When O in an interstitial position (O_i) in alpha-GaN (total magnetization (μB): 1 for q = +1, 0 for q = 0) is calculated with DFT (r2SCAN) (remark: the same atoms are lower as another defect; this method missed its lab check), the ε(1+/0) − E_v is 0.63 eV and the donor ionization energy (1+/0) is 1.73 eV.
We ran r2SCAN+rVV10 with HSE06 band edges on Ti in an interstitial position (Ti_i) in molybdenite (MoS2) (P6_3/mmc) (remark: a lower state may be missing; less sure for a partly filled d or f shell; a charge may not be stable) and found that its ε(3+/2+) − E_v is 0.19 eV and its E_c − ε(3+/2+) is 1.29 eV.